Calculated properties

Pt₃NiCuAl₇ in Amm2, No. 38, neutral nickel on the platinum site (next to 7 Al and 1 Ni), 24-atom cell by PBEsol => density of states within about 0.4 eV of the Fermi level 0.396 states/eV per atom
IrNiAg₅ in Cm, No. 8 by vdW-DF-C09 => density of states within about 0.4 eV of the Fermi level 0.814 states/eV per atom
In₂BP₃ in I4̄m2, No. 119 by PBEsol0 => theoretical widest gap near the Fermi level 1.629 eV, theoretical gap between filled and empty levels 1.629 eV
FeCo2Pt5Ni2 in P4/mmm by PBEsol => lattice constant a 2.672 Å, lattice constant c 18.22 Å, density 16.17 g/cm³, mean distance to the nearest neighbour 2.614 Å, shortest distance between two atoms 2.602 Å